Formula; Space group; Case; Functional; Result; experiment
LiFeBr4; I-4; -; HSE; computed band gap 3.1 eV; -
zinc-blende indium phosphide; F-43m, no. 216; -; DFT-LDA; computed smallest direct gap 0.511 eV; band gap 1.42 eV (zincblende, 0 K)
ZrPbPtS6; P3m1; on the lattice of ZrSnPtS6; r2SCAN+rVV10; lowest optical phonon at the zone centre (negative if imaginary) 21.59 cm⁻¹; -
Hf₃CO₂; I4/mmm, no. 139; -; GGA-PBEsol; formation energy -1.9 eV per atom; -
TaRuP; F-43m, no. 216; -; PET-MAD-S 1.6+D3(BJ) (machine-learned potential); bulk modulus 228 GPa; -
Y2AuAg; Amm2; -; HSEsol; "density of states within about 0.2 eV of the Fermi level 0.615 states/eV per atom; mean Fermi velocity 4.095 10⁵ m/s"; -
lanthanum sulfide (La₂S₃); R-3, no. 148; with the lattice vectors of Lu₂S₃; r2SCAN+D3(BJ)-ATM+SOC; computed smallest direct gap 2.314 eV; unstrained La2S3 (γ, Th3P4-defect structure, I-43d): optical gap 2.9 eV
BeNbOsGa; F-43m, no. 216; -; HSE; computed band gap 0.8 eV; -
Mg2ZnBN3; P63/mmc; -; r²SCAN; mean electron effective mass 0.25 electron masses; -
Cs₂CaCl₂I₂; I4/mmm, no. 139; -; B3PW91; computed band gap 5.8 eV; -
Zr₂AuCd; P4mm, no. 99; -; WC; formation energy -0.3 eV per atom; -
BaAl₂C₂; P-3m1, no. 164; -; PET-OMAD-S (machine-learned potential); bulk modulus 104 GPa; -